DFT results

| compound | symmetry | theory | result |
|---|---|---|---|
| Ba2NbO2F5 | Cc | r2SCAN | ρ_calc 5.13 g/cm3; ΔE vs. competing phases 6 meV atom⁻¹; cohesive energy of the solid 5.81 eV atom⁻¹ |
| MgCu4In | F-43m | r2SCAN, from the optical spectrum | plasma frequency ωp of the free electrons 6.89 eV |
| PdPtAl4 | P4/mmm | r2SCAN | transparency bandwidth above the lowest plasmon energy 0.00 eV; bandwidth of hyperbolic dispersion 0.00 eV; chroma C* 24; lightness index L* 94; a* value -6; colour coordinate b* 23 |
| NaBa4B3N6 | Im-3m | r2SCAN | enthalpy of formation -1.2 eV atom⁻¹ |
| BaCuGe | P63/mmc | r2SCAN+rVV10 | ρ_calc 5.93 g/cm3; ΔE vs. competing phases 82 meV atom⁻¹; cohesive energy of the solid 3.89 eV atom⁻¹; total density of states (TDOS) at EF 0.69 per eV per atom |
| Al2BP3O12 | P1 | HSE06 | calculated band-gap energy 7.7 eV |
| Sc4O4(OH)3F | Pm | r2SCAN, static, by perturbation theory | maximum static SHG coefficient for parallel polarizations 1.56 pm/V; powder average of the second-order non-linear coefficient d at zero frequency 0.88 pm/V |
| half-Heusler HfPtSn | - | r2SCAN, harmonic | min ω_opt(Γ) (r2SCAN, < 0 if imaginary) 153 cm-1; highest Γ-point phonon frequency without LO-TO splitting (r2SCAN) 171 cm-1; lowest cell-doubling phonon frequency (r2SCAN, negative if imaginary) 78 cm-1; softest unstable phonon frequency calculated with the r2SCAN functional (negative, or 0 if there is none) 0 cm-1; highest r2SCAN phonon frequency 194 cm-1; r2SCAN phonon frequency averaged over all modes 136 cm-1 |